Simulation summary

At the phonons alone in PBEsol, at 300 K level, trigonal Ge2 N10 Sc3 Ti4 in No. 164 shows an electronic mean free path ℓ at room temperature of 5.4 nm.
Experimentally, ZrGe (Pnma) has a resistivity of 61.8 μΩ cm (298 K). At the phonons alone in r2SCAN, at 300 K level, FeB-type ZrGe shows an electronic mean free path ℓ at room temperature of 17.6 nm and a resistivity due to electron-phonon scattering at room temperature of 26.78 μΩ-cm.
At the phonons alone in PBEsol, at 300 K level, MoP in P-6m2 shows an electronic mean free path ℓ at room temperature of 11.3 nm.
At the phonons alone in PBEsol, at 300 K level, orthorhombic Al1 B2 Cr2 in No. 65 shows an electronic mean free path ℓ at room temperature of 14.4 nm.
According to phonons alone in PBEsol, at 300 K, K7LiTe in P-6m2 has an electronic mean free path ℓ at room temperature of 24.1 nm.
According to phonons alone in PBEsol, at 300 K, Zr2Al5Si in P-4m2 has an electronic mean free path ℓ at room temperature of 18.8 nm.
According to phonons alone in r2SCAN, at 300 K, hexagonal Ge1 Ta2 V3 in No. 194 has an electronic mean free path ℓ at room temperature of 1.4 nm.
According to phonons alone in PBEsol, at 300 K, orthorhombic Al7 Ge1 Sc3 Zn1 in No. 47 has an electronic mean free path ℓ at room temperature of 14.0 nm.
At the phonons alone in PBEsol, at 300 K level, hexagonal Be4 Ge3 Hf3 Lu1 Si1 in No. 187 shows an electronic mean free path ℓ at room temperature of 13.7 nm.
According to phonons alone in PBEsol, at 300 K, AlB2-type ScB2 in No. 191 has an electronic mean free path ℓ at room temperature of 14.2 nm.
At the phonons alone in PBEsol, at 300 K level, rhombohedral B2 C1 Ti2 in No. 166 shows an electronic mean free path ℓ at room temperature of 44.1 nm.
At the phonons alone in PBEsol, at 300 K level, rhombohedral Ca4 N5 Sc3 in No. 166 shows an electronic mean free path ℓ at room temperature of 77.3 nm.
At the phonons alone in r2SCAN, at 300 K level, CaAg5 in P6/mmm shows an electronic mean free path ℓ at room temperature of 16.0 nm.
According to phonons alone in PBEsol, at 300 K, V2AlC MAX phase has an electronic mean free path ℓ at room temperature of 8.1 nm.
According to phonons alone in PBEsol, at 300 K, trigonal Ge3 Mo1 Zr4 in No. 162 has an electronic mean free path ℓ at room temperature of 3.3 nm.
At the phonons alone in PBEsol, at 300 K level, orthorhombic Be2 Ge2 Zr3 in No. 71 shows an electronic mean free path ℓ at room temperature of 9.8 nm.